DFT results

chalcopyrite As₂GeMg, Ga incorporated on the Mg sublattice, 1 in every 8 substituted | r²SCAN | cell parameter a 5.950 Å | unit-cell parameter c 11.12 Å | ⟨d⟩ from the doped site to its 4 NNs 2.505 Å | change in cell volume per atom -0.195 %
Ti4CoBi2 (C2/c) | r²SCAN | cell parameter a 11.61 Å | lattice constant b 10.54 Å | unit-cell parameter c 4.852 Å
Ca2SnO4 (I4/mmm) | HSE | cell parameter a 4.007 Å | unit-cell parameter c 11.97 Å | ρ 4.545 g/cm^3 | average nearest-neighbor distance 2.064 Å | mean nearest-neighbor distance dNN(Ca) 2.182 Å
monoclinic scandium aluminum nitride ScAl₄N₅ (Cm, monoclinic), C incorporated on the N sublattice (site 4 of 5), 1 in every 15 substituted | r²SCAN | cell parameter a 10.44 Å | lattice constant b 3.172 Å | unit-cell parameter c 7.813 Å | ⟨d⟩ from the doped site to its 4 NNs 2.030 Å | change in cell volume per atom 1.070 %
orthorhombic intermetallic Nb₅Ir₇ (Pmm2, orthorhombic), Ta incorporated on the Nb sublattice (site 2 of 3), with 10% tantalum | r²SCAN | cell parameter a 2.829 Å | lattice constant b 13.70 Å | unit-cell parameter c 4.825 Å | ⟨d⟩ from the doped site to its 12 NNs 2.821 Å | change in cell volume per atom 0.050 %
orthorhombic intermetallic Sr₅Ga₂Sn (Fmmm, orthorhombic) | r²SCAN | cell parameter a 12.00 Å | lattice constant b 12.00 Å | unit-cell parameter c 15.98 Å
Ag2CdGeS4 (Pmn21), Ga substituting for Ag, 1 in 8 | r²SCAN | cell parameter a 7.691 Å | lattice constant b 7.279 Å | unit-cell parameter c 6.596 Å | ⟨d⟩ from the doped site to its 4 NNs 2.715 Å | change in cell volume per atom 0.295 %
rhombohedral Ag₃S₃SeV (R3m, rhombohedral) | GGA-PBEsol | cell parameter a 8.454 Å | unit-cell parameter c 9.954 Å
half-Heusler GeNiTi (F-43m, cubic) | HSE | cell parameter a 5.604 Å | ρ 6.763 g/cm^3 | average nearest-neighbor distance 2.427 Å | average bond length from Ti to its 4 closest atoms 2.427 Å; vs measured: GeNiTi (NiTiSi type, Pnma): density = 7.11 g/cm³ (293 K, X-ray density, X-ray diffraction)
α-FHoS | GGA-PBEsol | cell parameter a 3.737 Å | unit-cell parameter c 6.740 Å | ρ 7.623 g/cm^3 | average nearest-neighbor distance 2.539 Å | minimum interatomic distance 2.417 Å; vs measured: a = 3.76, c = 6.79 Å (α (PbFCl type), X-ray powder diffraction), density = 7.46 g/cm³ (tetragonal PbFCl type, X-ray density)
rhombohedral lanthanum zinc chromium oxide La₂ZnCrO₆ (R-3, rhombohedral) | r²SCAN | cell parameter a 5.569 Å | unit-cell parameter c 13.28 Å
spinel GeMg₂O₄, Se incorporated on the O sublattice, 1 in every 32 substituted | r²SCAN | cell parameter a 8.345 Å | mean nearest-neighbor distance dNN of the dopant site 2.179 Å | change in cell volume per atom 3.573 %